Computed values

crystal & symmetry & system & method & remark & result \\
\hline
amorphous Al$_2$O$_3$ film on amorphous InGaZnO$_4$ & - & O vacancy (charge 0; 3.9 Å into the amorphous InGaZnO4 from the interface; nearest its centre are Ga at 1.4 Å, Zn at 1.8 Å and Ga at 2.1 Å) in a stack & PBEsol on HSE06 geometries & atoms' shifts narrowly missed their lab check; one small model of the interface; includes a wider rearrangement of the stack & defect-induced initial-state O 1s core-level shift for one atom 3.1 Å from the defect center -0.43 eV; defect-induced initial-state In 3d core-level shift for one atom 3.2 Å from the defect center -0.29 eV; defect-induced initial-state O 1s core-level shift for one atom 3.6 Å from the defect center -0.23 eV; defect-induced initial-state O 1s core-level shift for one atom 3.7 Å from the defect center -0.04 eV; defect-induced initial-state In 3d core-level shift for one atom 3.8 Å from the defect center -0.19 eV \\
Al3Sc & Pm-3m & L12 structure, in tension along [210], other stresses relaxed & RPBE & - & true tensile stress σ at ε = 1% 1.60 GPa; true tensile stress σ at ε = 2.5% 3.72 GPa; true tensile stress σ at ε = 5% 6.34 GPa; true tensile stress σ at ε = 7.5% 7.48 GPa; true tensile stress σ at ε = 10% 8.54 GPa; true tensile stress σ at ε = 12.5% 9.31 GPa \\
Ru(0001), with a quarter layer of O in hcp hollows (2×2) & - & C atom (bonded to 3 H and C) of intact adsorbed HNEtMe, coverage 0.99 per nm² & r²SCAN on r²SCAN+rVV10 geometries & the hole is probably overscreened in this small cell & q$_{Bader}$(C) with the core hole (hole charge included) -1.10 e; increase in the adsorbate's Bader electron population with the core hole (an overestimate of the charge transfer) 0.30 \\
amorphous Ga2O3 & - & Ga atom (bonded to 4 O; to 5 O without the defect; 2.46 Å from the defect) at interstitial H (charge -1; as H on metal; nearest metals Ga at 1.5 Å, Ga at 2.5 Å, Ga at 2.8 Å, Ga at 3.0 Å and Ga at 3.2 Å) & HSE06 on r²SCAN geometries & such values missed their lab check; a learned potential made the glass; usually not the lowest form at this charge; includes a lasting rearrangement of the glass & ⁷¹Ga C_Q 18.7 MHz \\
the gas-phase protolysis Ti(NH2)Br3 + NH3 → Ti(NH2)2Br2 + HBr & - & - & transition-state theory with Eckart tunneling on ωB97M-V//ωB97X-D3(BJ) & this method missed its lab check on rates & log10 per-collision reaction probability (HPL, 100 °C) -12.7; log10 per-collision reaction probability (HPL, 200 °C) -11.1; log10 per-collision reaction probability (HPL, 300 °C) -10.0; log10 per-collision reaction probability (HPL, 400 °C) -9.2 \\
Ir & Fm-3m & free-standing 3.11 nm thick (111) film, 14 atomic layers, with 7.8 N atoms/nm² adsorbed in an ordered layer on the top face & r2SCAN meta-GGA & the adsorbed layer is unstable against desorbing as molecules & optimized spacing between layers 1 and 2, counted from the top surface 2.291 Å; optimized spacing between layers 2 and 3, counted from the top surface 2.201 Å; optimized spacing between layers 3 and 4, counted from the top surface 2.233 Å \\
amorphous 1:1:4 indium-gallium-zinc oxide & - & Zn atom (bonded to 4 O; 3.67 Å from the defect) at an O vacancy (charge 0; the missing O was bonded to 1 In and 3 Zn; nearest metals Zn at 1.5 Å, Zn at 1.6 Å, Zn at 1.6 Å, In at 2.4 Å and Zn at 3.6 Å) & r2SCAN meta-GGA & such values missed their lab check; a learned potential made the glass & C_Q(⁶⁷Zn) 14.7 MHz; quadrupolar asymmetry parameter η$_Q$ 0.73 \\
gas-phase ligand exchange Sc(Me-amd)Cp2 + SiH3N(CH3)2 → Sc(N(CH3)2)Cp2 + SiH3N(C(CH3)(NCH3))(CH3) & - & Me-amd: N,N'-dimethylacetamidinate & ωB97X-D3(BJ) & - & entropy of reaction at 298 K and 1 bar -23.0 J/(mol K); ZPE correction to ΔH$_{rxn}$ 4.3 kJ/mol \\
reaction (CH3)2NNH2* → N(CH3)2* + NH2* on Rh(111) precovered with 2.5 Me-amd per nm² & - & 1.57 nm² cell, Me-amd: N,N'-dimethylacetamidinate & RPBE//rev-vdW-DF2 & any barrier to entering the layer is left out & E$_a$,app (from the gas-phase reactant) 1.50 eV \\
tetragonal (P42/nmc) ZrO2 with Ca on 6.25% of the cation sites and Ta on 12.5% of the cation sites & - & stress-free, one quasi-random Zr26Ta4Ca2O64 cell & DFT-LDA & the same calculation in r2SCAN+rVV10 missed its lab check; the cell is held, and may deform if free; linear only in small fields; functionals disagree widely & mean static dielectric constant at fixed strain 42.2; smallest principal component of the clamped static dielectric tensor 24.3; intermediate principal value of the clamped static dielectric tensor 47.0; largest principal low-frequency dielectric constant, clamped (fixed strain) 55.4 \\
W on Ta(110)-supported pseudomorphic bilayer Ti (one adatom) & - & - & transition-state theory on PBEsol & not checked against measurements; a lower route may have been missed; the added element's arrangement is assumed; the prefactor is assumed, and may be tenfold off & surface exchange rate per path for the adatom at 25 °C 9.1 s⁻¹; surface exchange rate per path for the adatom at 100 °C 2000 s⁻¹; surface exchange rate per path for the adatom at 250 °C 930000 s⁻¹; surface exchange rate per path for the adatom at 400 °C 2.8e+07 s⁻¹ \\
gas-phase ligand exchange Ti(N(CH3)2)3Cp + Al(CH3)3 → Ti(N(CH3)2)2(CH3)Cp + Al(N(CH3)2)(CH3)2 & - & - & PW6B95-D3(BJ)//ωB97X-D3(BJ) & not checked against measurements & enthalpy of reaction at 298 K -4.9 kJ/mol \\
freestanding HfO$_2$ membrane with (001) faces and 6 cation layers, derived from the polar oIII polymorph (Pca2_1) & - & polar axis along c, 1×2 supercell (52 Å²) with 2 OH⁻ adsorbed on the positive surface and 2 H⁺ on the negative surface, 1 Mg substituting for Hf and 1 oxygen vacancy, dopants in the outermost cation layer of the positive polar surface & r²SCAN+rVV10 & not checked against measurements & mean doping-induced bond-vector change in cation layer 1 from the positive polar face 0.39 Å; mean doping-induced bond-vector change in cation layer 2 from the positive polar face 0.17 Å; mean doping-induced bond-vector change in cation layer 3 from the positive polar face 0.04 Å; mean doping-induced bond-vector change in cation layer 4 from the positive polar face 0.01 Å; mean doping-induced bond-vector change in cation layer 5 from the positive polar face 0.01 Å; mean doping-induced bond-vector change in cation layer 6 from the positive polar face 0.00 Å \\
monoclinic HfO$_2$ & P2$_1$/c & Lu atom occupying a Hf lattice site paired with a Sn atom occupying a Hf lattice site, charge 0, spin 1/2, about C1 symmetry, nucleus: O with 3 Hf at 2.05 to 2.13 Å, 2.76 Å from the atom with the most spin & DD-PBE0 on HSE06 geometries & - & ¹⁷O Fermi contact term -2.70 MHz; A$_{dip}$(¹⁷O) (A∥ = A$_{iso}$ + 2A_dip) -3.86 MHz; Voronoi atomic spin population ρ 0.021 electrons \\
TiSi & Pnma & iridium impurity atoms dissolved, element-rich limits at μ$_i$ = μ$_i$(pure element) or where a vacancy formation energy reaches zero, other compounds neglected & PBEsol on r²SCAN geometries & the same calculation in r2SCAN missed its lab check; this route is in doubt & equilibrium activation energy for diffusion by the Si vacancy mechanism, relative to its most stable site (Ti-rich limit) 3.61 eV; equilibrium activation energy Q for diffusion via Si vacancies in the Si-rich limit, measured from its lowest-energy site 6.30 eV \\
wurtzite GaN & P63mc & Os on Ga's site, charge +3, spin 1, about C3v symmetry, nucleus: Ga with 4 N at 1.92 to 2.08 Å, 3.29 Å from the atom with the most spin, mean of 3 alike & HSE06 hybrid DFT & the isotropic part lacks core polarization & gallium-69 hyperfine parameter along the principal axis of weakest coupling 0.35 MHz; middle principal value of A(⁶⁹Ga) by magnitude 0.48 MHz; ⁶⁹Ga A-tensor eigenvalue of largest magnitude 11.6 MHz \\